DFT results

LAK run on single missing O atom in a stack of amorphous HfO2 between two TiN(001) electrodes with 5.2 further O atoms per nm², 4.2 angstrom from the electrode's outer atomic plane at interface no. 1, inside non-crystalline HfO2, bonding partners 4 Hf, 8.6×10¹³ per square centimetre (remark: one site in one model; includes a wider rearrangement of the stack; not checked against measurements) finished: formation energy at the electrode's Fermi level (against O2 molecules) = 3.87 eV, scavenging energy to move this site's O into the electrode (negative if favourable) (on an inner site of the electrode's N, which is pushed towards the interface or into it) = 4.49 eV, energy to move this site's O to the nearer interface (negative if favourable) = 2.07 eV